Simulation summary

InCu2BS4 (No. 82); the study of doping limits (r2SCAN, against HSE06's band edges); n-type doping limit below the conduction-band bottom 1.19 eV; p-type doping limit above the valence-band top -0.11 eV